DFT results

r2SCAN+rVV10 predicts that (NO2)8Mo(AsF6)7F6 (P-1) has a formation energy of -1.72 eV per atom.
the study of a defect (r2SCAN, against HSE06's band edges) gives a native Cd interstitial (Cd_{i}) in HgCdSeS (R3m) a defect formation enthalpy at mid-gap E_F under the growth conditions most favourable to the defect of 0.54 eV and an interstitial E_f at E_F = E_g/2 (elemental chemical potential) of -0.46 eV.